Calculated properties

Within r2SCAN+D4, a neutral zinc vacancy (site 1 of 2) in monoclinic Zn2CdMgTe4 [Pm] (periodic cell with 32 atoms) (remark: doubtful: the moment doesn't fit the electron count, so bands are partly filled on this k-mesh) is found to have a total spin magnetic moment of the cell of 1 μ_B and a highest spin magnetic moment among all atomic sites of 0.126 μ_B.
Cl substituting for S in KN2O2SF5 [P21/m] (1 in 4) was studied in rVV10, where its total spin magnetic moment of the cell equals 1 μ_B and its highest spin magnetic moment among all atomic sites equals 0.185 μ_B.
Arsenic replacing oxygen (5-fold site) in high-temperature hexagonal Al2BaO4 (As doping level: 12.5%) was studied in PBEsol, where its total spin magnetic moment of the cell equals 1 μ_B and its highest spin magnetic moment among all atomic sites equals 0.431 μ_B.
Iron replacing ruthenium in rhombohedral RuBa3NaO6 [R-3c] (1 out of 4) was studied in PBEsol (remark: not the ground state), where its total spin magnetic moment of the cell equals 12 μ_B.
Antimony replacing tin in trigonal SnZrS2Se2 [P-3m1] (1 out of 4) was studied in B3LYP (remark: doubtful), where its total spin magnetic moment of the cell equals 0.500 μ_B and its highest spin magnetic moment among all atomic sites equals 0.092 μ_B.
Indium replacing molybdenum (site 3 of 3) in orthorhombic Mo3WSe4Te4 [Pmm2] (1 out of 6) was studied in r²SCAN (remark: doubtful: the moment doesn't fit the electron count, so bands are partly filled on this k-mesh), where its total spin magnetic moment of the cell equals 1.401 μ_B and its highest spin magnetic moment among all atomic sites equals 0.524 μ_B.
A neutral antimony vacancy (next to 1 Al and 3 In) in rhombohedral AlIn6P5Sb2 [R3m] (periodic cell with 42 atoms) was studied in PBEsol (remark: doubtful: the moment doesn't fit the electron count, so bands are partly filled on this k-mesh), where its total spin magnetic moment of the cell equals 0.708 μ_B and its highest spin magnetic moment among all atomic sites equals 0.058 μ_B.
A neutral silicon vacancy (site 4 of 7) in orthorhombic Si13C [Imm2] (periodic cell with 28 atoms) was studied in PBEsol (remark: doubtful), where its total spin magnetic moment of the cell equals 0.227 μ_B and its highest spin magnetic moment among all atomic sites equals 0.017 μ_B.